Computed values

## gaseous NHBr2
PBE0-D3(BJ) results
N-H bond length (central atom to ligand): 1.019 Å
N-Br bond length (central atom to ligand): 1.891 Å
IAO charge on the central N: -0.56 e
atoms-in-molecules (AIM) charge of the central N atom: -0.69 e

## the transition state of the gas-phase oxidative addition Rh(C2H4)Cp + NH3 → RhH(C2H4)(NH2)Cp, singlet path
ωB97X-D3(BJ) results
bond-breaking N···H distance: 1.57 Å
breaking-bond N-H MBO: 0.38
Rh-N distance (forming bond): 2.08 Å
Mayer bond order of the forming Rh-N bond: 0.56
Rh-H distance (forming bond): 1.55 Å
Mayer bond order of the forming Rh-H bond: 0.59

## the transition state of the gas-phase oxidative addition Ru(acac)2(CO) + NH3 → RuH(acac)2(NH2)(CO), singlet path; acac: acetylacetonate
ωB97X-D3(BJ) results
bond-breaking N···H distance: 1.50 Å
breaking-bond N-H MBO: 0.38
Ru-N distance (forming bond): 1.94 Å
Mayer bond order of the forming Ru-N bond: 0.86
Ru-H distance (forming bond): 1.61 Å
Mayer bond order of the forming Ru-H bond: 0.58

## gaseous NHBr2⁻, doublet, in loosely held pieces, anion of: dibromoamine
ωB97X-D3(BJ) results
d(N–H): 1.049 Å
shortest N–Br distance: 1.826 Å

## prereaction complex for gas-phase formation of PtH(NH2)Cl2(CO) from PtCl2(CO) and NH3 by oxidative addition (OA), multiplicity = 1
ωB97X-D3(BJ) results
nitrogen–hydrogen distance for the bond that the reaction cleaves: 1.02 Å
Mayer bond index of the N-H bond that the reaction cleaves: 0.96
Pt–N distance (bond formed in the reaction): 2.08 Å
Mayer bond order of the new Pt–N bond made by the reaction: 0.54
Pt–H distance (bond formed in the reaction): 2.60 Å
Mayer bond order of the new Pt–H bond made by the reaction: 0.00

## the gas-phase oxidative addition Ru(acac)2(CO) + NH3 → RuH(acac)2(NH2)(CO), acac: acetylacetonate
ωB97X-D3(BJ) results
remark: a species has a lower, rearranged form; the path may end in a higher isomer of the product
product N-H distance for the bond that was broken: 3.64 Å
Mayer bond order (MBO) of the cleaved N–H bond in the product: 0.05
r_Ru–N (new bond, product geometry): 1.94 Å
Mayer bond order (MBO) of the newly formed Ru–N bond in the product: 1.06
r_Ru–H (new bond, product geometry): 1.76 Å
Mayer bond order (MBO) of the newly formed Ru–H bond in the product: 0.40

## gas-phase oxidative addition Mo(CH2CHCH2)Cp(CO) + NH3 → MoH(CH2CHCH2)(NH2)Cp(CO)
ωB97X-D3(BJ) results
product N-H distance for the bond that was broken: 2.34 Å
Mayer bond order (MBO) of the cleaved N–H bond in the product: 0.00
r_Mo–N (new bond, product geometry): 2.10 Å
Mayer bond order (MBO) of the newly formed Mo–N bond in the product: 1.01
r_Mo–H (new bond, product geometry): 1.73 Å
Mayer bond order (MBO) of the newly formed Mo–H bond in the product: 0.52

## transition state of the gas-phase oxidative addition MoCp2 + NH3 → MoH(NH2)Cp2, reaction path with spin multiplicity 3
ωB97X-D3(BJ) results
bond-breaking N···H distance: 1.42 Å
breaking-bond N-H MBO: 0.40
Mo-N distance (forming bond): 2.11 Å
Mayer bond order of the forming Mo-N bond: 0.51
Mo-H distance (forming bond): 1.73 Å
Mayer bond order of the forming Mo-H bond: 0.55

## oxidative addition reaction RuCl2(CO)2 + NH3 → RuH(NH2)Cl2(CO)2 in the gas phase
ωB97X-D3(BJ) results
product N-H distance for the bond that was broken: 2.37 Å
Mayer bond order (MBO) of the cleaved N–H bond in the product: 0.08
r_Ru–N (new bond, product geometry): 1.85 Å
Mayer bond order (MBO) of the newly formed Ru–N bond in the product: 1.22
r_Ru–H (new bond, product geometry): 1.57 Å
Mayer bond order (MBO) of the newly formed Ru–H bond in the product: 0.83

## transition state of the gas-phase oxidative addition Ru(CH3)Cp(CO) + NH3 → RuH(CH3)(NH2)Cp(CO), singlet reaction channel
ωB97X-D3(BJ) results
bond-breaking N···H distance: 1.59 Å
breaking-bond N-H MBO: 0.30
Ru-N distance (forming bond): 2.13 Å
Mayer bond order of the forming Ru-N bond: 0.63
Ru-H distance (forming bond): 1.58 Å
Mayer bond order of the forming Ru-H bond: 0.59

## the gas-phase oxidative addition Ru(PhEt) + NH3 → RuH(PhEt)(NH2), PhEt: ethylbenzene
ωB97X-D3(BJ) results
length of the reacting N–H bond in the second reactant: 1.01 Å
BO_Mayer(N–H) of the reacting bond in reactant 2: 1.00
Hirshfeld partial charge on the N atom of the second reactant: -0.33 e

## gas-phase oxidative addition Pt(acac)2 + NH3 → PtH(acac)2(NH2), acac: acetylacetonate
ωB97X-D3(BJ) results
remark: a species has a lower, rearranged form
product N-H distance for the bond that was broken: 2.52 Å
Mayer bond order (MBO) of the cleaved N–H bond in the product: 0.00
r_Pt–N (new bond, product geometry): 1.98 Å
Mayer bond order (MBO) of the newly formed Pt–N bond in the product: 0.97
r_Pt–H (new bond, product geometry): 1.53 Å
Mayer bond order (MBO) of the newly formed Pt–H bond in the product: 0.93

## the gas-phase oxidative addition MoCp(CO)(NO) + NH3 → MoH(NH2)Cp(CO)(NO)
ωB97X-D3(BJ) results
length of the reacting N–H bond in the second reactant: 1.01 Å
BO_Mayer(N–H) of the reacting bond in reactant 2: 1.00
Hirshfeld partial charge on the N atom of the second reactant: -0.33 e

## transition state for gas-phase oxidative addition of NH3 to RhCl(PF3) to give RhH(NH2)Cl(PF3), singlet reaction channel
ωB97X-D3(BJ) results
bond-breaking N···H distance: 1.57 Å
breaking-bond N-H MBO: 0.33
Rh-N distance (forming bond): 2.01 Å
Mayer bond order of the forming Rh-N bond: 0.74
Rh-H distance (forming bond): 1.55 Å
Mayer bond order of the forming Rh-H bond: 0.64

## the transition state of the gas-phase oxidative addition IrCp(CO) + NH3 → IrH(NH2)Cp(CO), singlet path
ωB97X-D3(BJ) results
bond-breaking N···H distance: 1.40 Å
breaking-bond N-H MBO: 0.29
Ir-N distance (forming bond): 2.12 Å
Mayer bond order of the forming Ir-N bond: 0.64
Ir-H distance (forming bond): 1.63 Å
Mayer bond order of the forming Ir-H bond: 0.65

## transition state of the gas-phase oxidative addition Ir(EtCp) + NH3 → IrH(EtCp)(NH2), singlet reaction channel
ωB97X-D3(BJ) results
bond-breaking N···H distance: 1.29 Å
breaking-bond N-H MBO: 0.47
Ir-N distance (forming bond): 2.02 Å
Mayer bond order of the forming Ir-N bond: 0.65
Ir-H distance (forming bond): 1.71 Å
Mayer bond order of the forming Ir-H bond: 0.54

## reactant complex of the gas-phase oxidative addition NbCp(CO)3 + NH3 → NbH(NH2)Cp(CO)3, multiplicity = 1
ωB97X-D3(BJ) results
nitrogen–hydrogen distance for the bond that the reaction cleaves: 1.01 Å
Mayer bond index of the N-H bond that the reaction cleaves: 0.96
Nb–N distance (bond formed in the reaction): 2.37 Å
Mayer bond order of the new Nb–N bond made by the reaction: 0.42
Nb–H distance (bond formed in the reaction): 2.86 Å
Mayer bond order of the new Nb–H bond made by the reaction: 0.00